DFT results

Calculations on PbSiF6 [R-3m, rhombohedral] with HSE06 yield a calculated band-gap energy of 7.69 eV.

Calculations on BaEuFe2O5 [P4/mmm, tetragonal] with HSE06 yield a calculated band-gap energy of 0.00 eV.

Calculations on C4H8Cl2CuN2O4 [C2/c, monoclinic] with HSE06 yield a calculated band-gap energy of 3.18 eV.

Calculations on Na3Sc2MoO6 [C2/m, monoclinic] with HSE06 yield a calculated band-gap energy of 3.09 eV.

With HSE06, we obtain for LaAu9In2 [R-3m, rhombohedral] a calculated band-gap energy of 0.00 eV.

Calculations on NiSnTe4 [P2/m, monoclinic] with r2SCAN+rVV10 yield a calculated band-gap energy of 0.00 eV.

Calculations on C12H19NO7 [P21, monoclinic] with HSE06 yield a calculated band-gap energy of 6.10 eV.

With r2SCAN, we obtain for KLiIn2O4 [Cmcm, orthorhombic] a calculated band-gap energy of 1.80 eV.

With r2SCAN+U, we obtain for Cu2SnV3(PO4)6 [P1, triclinic] a calculated band-gap energy of 0.05 eV.

Calculations on Cu3NiTi8S16 [R3m, rhombohedral] with HSE06 yield a calculated band-gap energy of 0.00 eV.

Calculations on KHf2N3 [Cmcm, orthorhombic] with HSE06 yield a calculated band-gap energy of 1.74 eV.

Calculations on RaMn2Sb2 [I4/mmm, tetragonal] with HSE06 yield a calculated band-gap energy of 0.91 eV.

Calculations on Tutton salt K2Mg(SeO4)2·6H2O with HSE06 yield a calculated band-gap energy of 6.25 eV.

Calculations on MoO2(OH)2·H2O [Pc] with HSE06 yield a calculated band-gap energy of 3.94 eV.

With r2SCAN, we obtain for La2PdZn4Ga3 [P-4m2, tetragonal] a calculated band-gap energy of 0.00 eV.

Calculations on CaBe2N2 [I4/mcm, tetragonal] with HSE06 yield a calculated band-gap energy of 3.68 eV.